Simulation summary

formula	space group	case	functional	result
Ir2Hf2La	I4/mmm, #139	substitutional Pt on the Ir site (PtIr), 25% Pt doping	HSE06	average DOS within approximately ±0.4 eV of the Fermi level 0.644 states/eV per atom
PdAl	P213	Li substituting for Pd, 1 in 16	r²SCAN+rVV10	average DOS within approximately ±0.4 eV of the Fermi level 0.221 states/eV per atom
Cr23C6	Fm-3m, #225	substitutional Ca on the Cr site (CaCr) (12-fold site), on 1 of 23 sublattice sites	revTPSS	average DOS within approximately ±0.4 eV of the Fermi level 0.823 states/eV per atom
Mo2W4Nb3Ta3	I4/mmm, #139	-	LAK	average DOS within approximately ±0.4 eV of the Fermi level 0.743 states/eV per atom
L12 FeNi3	Pm-3m, #221	substitutional Na on the Ni site (NaNi), on 1 of 24 sublattice sites	LDA	average DOS within approximately ±0.4 eV of the Fermi level 1.013 states/eV per atom; spin polarization around the Fermi energy -56.15 %; M_tot per cell 35.8 Bohr magnetons; maximum spin magnetic moment on a single atom 2.789 Bohr magnetons
monoclinic cobalt monogermanide	C2/m, #12	-	HSE06	average DOS within approximately ±0.4 eV of the Fermi level 0.297 states/eV per atom
Fe2Si3	P-3m1, #164	substitutional Al on the Fe site (AlFe), on 1 of 18 sublattice sites	HSE06	average DOS within approximately ±0.4 eV of the Fermi level 0.362 states/eV per atom
GaFe5P	P4/mmm, #123	neutral antisite Fe on the P sublattice (FeP), supercell size: 28 atoms	r2SCAN	average DOS within approximately ±0.4 eV of the Fermi level 0.506 states/eV per atom; spin polarization around the Fermi energy -32.15 %; M_tot per cell 48.92 Bohr magnetons; maximum spin magnetic moment on a single atom 2.568 Bohr magnetons
9R-barium ruthenate	-	substitutional Rb on the Ba site (RbBa) (site 2 of 2), on 1 of 6 sublattice sites	HSE06	average DOS within approximately ±0.4 eV of the Fermi level 0.332 states/eV per atom
AlB2-type thorium disilicide	-	neutral Si vacancy (VSi), supercell size: 24 atoms	HSE06	average DOS within approximately ±0.4 eV of the Fermi level 0.439 states/eV per atom
Ti9ZnIn2	P4/mmm	neutral Zn-on-In antisite, 24-atom cell	LDA	average DOS within approximately ±0.4 eV of the Fermi level 1.296 states/eV per atom
ZnAuY2	P4/mmm, #123	-	r2SCAN	average DOS within approximately ±0.4 eV of the Fermi level 0.615 states/eV per atom